First-principles data

(100)-oriented YRhBi₂ surface (P4/nmm, no. 129), film thickness 11.3 Å / HSE06 / calculated band gap 0.0 eV
(001)-oriented filled beta-Mn-type Mo₃Pd₂N surface, film thickness 6.8 Å / HSE03 / density of states within about 0.2 eV of the Fermi level 0.570 states/eV per atom
(010)-oriented Ni₄InSb surface (Cmcm, no. 63), film thickness 8.7 Å / PBEsol / surface energy 1.5 J/m2
Cd₂GeAs₄ (Pnma, no. 62), substitutional Ag on the Cd site, site fraction 1/8 / r2SCAN / lattice constant a 7.260 Å / lattice constant b 7.434 Å / lattice constant c 12.71 Å / mean distance from the doped site to its 4 nearest neighbours 2.657 Å / change in volume per atom -1.167 %